Simulation summary

r²SCAN run on Mn5Ru6Ga (Cmmm) finished: Mn 3d contribution to N(EF) in states per eV per Mn atom = 0.32, Ru 4d contribution to N(EF) in states per eV per Ru atom = 0.54, Ga 4s contribution to N(EF) in states per eV per Ga atom = 0.038, Ga 4p contribution to N(EF) in states per eV per Ga atom = 0.23
r²SCAN run on MnFeZnGa (I-4m2) finished: per-atom electron population of the occupied Ga(4s) states = 1.4, gallium 4s band centre (filled states only, Fermi level at zero) = -7.36 eV, per-atom electron population of the occupied Ga(4p) states = 3.0, gallium 4p band centre (filled states only, Fermi level at zero) = -3.81 eV
r²SCAN run on Hf2Cu2Sn (P4/mbm) finished: CIE L* = 76, CIE 1976 a* coordinate = 3, yellowness (b*) = 1, colour coordinate C* (CIELAB) = 3
r²SCAN run on Y2Ir3Si5 (Ibam) finished: principal EFG component Vzz at the Y site = 3.92 ×10²¹ V/m², (Vxx − Vyy)/Vzz at the Y site = 0.65
r²SCAN run on Sc3ZrZn2 (P4/mmm) finished: D(EF) = 0.95 per eV per atom
r²SCAN run on BaTi5O11 (P21/c) finished: B/G ratio = 1.96, longitudinal sound velocity vL = 7.18 km/s, shear-wave speed cs = 3.96 km/s, average sound velocity = 4.41 km/s, θD = 576 K, κ_min = 1.6 W/(m K)
r²SCAN run on Ca3AuIn3Sn2 (P-62m) finished: bulk modulus = 52 GPa
HSE06 run on ScPtAs (P-62m) finished: calculated E_gap = 0.00 eV
r²SCAN run on Fe2Ni5Rh5 (C2/m) finished: (ρλ)_max (worst transport axis) = 14.2 ×10⁻¹⁶ Ω m², transport spin polarization = 42 %
r²SCAN run on Fe2Ru3Ir7 (Fmmm) finished: magnetic moment = 0.00 μB/atom
r²SCAN run on Au5Zn2Ga2 (C2/m) finished: unscreened intraband plasma energy = 6.06 eV, minimum Drude plasma frequency over polarization directions = 5.59 eV, lowest plasmon energy ħω_pl = 10.71 eV, localized surface plasmon resonance quality factor −ε1/ε2 at 633 nm = 0.75, solar absorptance αs (opaque) = 25 %, luminous transmittance of a 10 nm thick film = 23 %
r²SCAN run on TaVMo2B4 (Amm2) finished: V quadrupolar coupling magnitude = 0.683 MHz, highest ν_NQR(V) = 0.145 MHz, principal EFG component Vzz at the Mo site = -2.95 ×10²¹ V/m², (Vxx − Vyy)/Vzz at the Mo site = 0.95, Mo quadrupolar coupling magnitude = 1.57 MHz, highest ν_NQR(Mo) = 0.418 MHz
r²SCAN run on Ni9GaSi2 (P4/mmm) finished: real dielectric function ε1(633 nm) = -14, ε2 at 633 nm = 29
r²SCAN run on PrRhSi2 (Cmcm) finished: formation enthalpy = -0.98 eV atom⁻¹
r2SCAN+U run on MnSi(BO3)2 (R-3) finished: average partial charge on manganese by Bader partitioning = 1.60 e, average partial charge on silicon by Bader partitioning = 3.35 e, average partial charge on boron by Bader partitioning = 2.43 e, average partial charge on oxygen by Bader partitioning = -1.64 e
r²SCAN run on Ti2V5Mo4 (C2/m) finished: formation enthalpy = -0.06 eV atom⁻¹
r²SCAN run on full-Heusler Co2CrGa finished: average partial charge on cobalt by Bader partitioning = -0.46 e, average partial charge on chromium by Bader partitioning = 0.74 e, average partial charge on gallium by Bader partitioning = 0.18 e
r2SCAN+rVV10 run on ordered Cd0.8Zn0.2Te (R3m) finished: electron mass m* in the basal (ab) plane = 0.10 m_0, me*[001] = 0.12 m_0
r²SCAN run on vanadium disilicide (I4/mmm) finished: absorption cross section per particle volume (C_abs/V) for a small sphere immersed in water, 400 to 700 nm = 7.0 μm²/μm³, absorption cross section per particle volume (C_abs/V) for a small sphere immersed in water, 700 to 1350 nm = 7.7 μm²/μm³
HSE06 run on BaAc2H8 (Immm) finished: calculated E_gap = 2.53 eV
r²SCAN run on CoAl2 (I4/mmm) finished: Al quadrupolar coupling magnitude = 2.72 MHz, highest ν_NQR(Al) = 0.817 MHz
r2SCAN+rVV10 run on CsRbAsP2 (Fmmm) finished: me*[001] = 0.33 m_0, electron effective mass along a = 0.73 m_0, b-axis electron effective mass = 1.0 m_0
HSE06 run on Rb3Th2PuSe6 (C2/m) finished: calculated E_gap = 0.00 eV
r²SCAN run on Ni6AgAl (P4/mmm) finished: reflectance at 450 nm = 60 %, reflectance at 550 nm = 65 %, reflectance at 633 nm = 67 %, reflectance at 650 nm = 67 %